DFT results

InSe, atomically thin sheet, +2% equibiaxial in-plane strain / HSE06@PBE / electron affinity (EA) 3.44 eV
W2S3Se, sheet, +4% uniaxial strain along a shortest lattice vector / r²SCAN (remark: doubtful) / electron affinity (EA) 3.95 eV
Sb4S3Se3, sheet, -1% biaxial strain in its plane / LDA (remark: doubtful) / electron affinity (EA) 4.53 eV
Bi2Te2Se, atomically thin sheet, -0.75% equibiaxial in-plane strain / r²SCAN / electron affinity (EA) 4.42 eV
BN, atomically thin sheet / PBE / electron affinity (EA) 1.15 eV
ordered W0.5Mo0.5Se2, atomically thin sheet / PBE / electron affinity (EA) 3.61 eV
WTeSe, sheet / r²SCAN (remark: doubtful) / electron affinity (EA) 4.80 eV
ordered Sn0.5Ge0.5Bi2Te4, atomically thin sheet, uniaxial strain of +1% in the sheet plane, transverse to the shortest primitive vector / optB86b-vdW (remark: doubtful) / electron affinity (EA) 5.05 eV